{"formula": "CsYTlInI6", "sg": "R3", "xc": "GW (G0W0@HSE06)", "theoretical bandgap [eV]": 4.44}
{"formula": "KNaAu₂S₂", "sg": "Amm2", "xc": "MACE-MPA-0+D3(BJ) (machine-learned potential)", "cell volume per atom [Å³ per atom]": 24.7}
{"formula": "Ta2NbWMo2", "sg": "Cmmm", "xc": "HSE06", "cell volume per atom [Å³ per atom]": 16.6}
{"formula": "VPdGa₂", "sg": "P4/mmm", "xc": "PBEsol", "remark": "without LO-TO splitting", "ω_max(Γ) [cm-1]": 267}
{"formula": "IrAgCu₂", "sg": "P2/m", "xc": "HSE06", "DOS within ~0.2 eV of E_F [states/eV per atom]": 0.575, "average Fermi velocity [10⁵ m/s]": 4.256}
{"formula": "NbVB8", "sg": "C2/m", "case": "at 3 GPa", "xc": "HISS", "cell volume per atom [Å³ per atom]": 8.2}
{"formula": "InGa₂AsBi₂", "sg": "I4̄m2", "xc": "r²SCAN", "mass density [g/cm^3]": 6.732, "mean nearest-neighbour distance [Å]": 2.669, "a-axis length [Å]": 4.408, "c lattice constant [Å]": 18.97, "Bi-site bond length averaged over the 4 nearest neighbours [Å]": 2.793}
{"formula": "BaCaAg₂P₂", "sg": "P3̄m1", "xc": "PET-MAD-S 1.6 (machine-learned potential)", "remark": "without LO-TO splitting", "ω_max(Γ) [cm-1]": 231}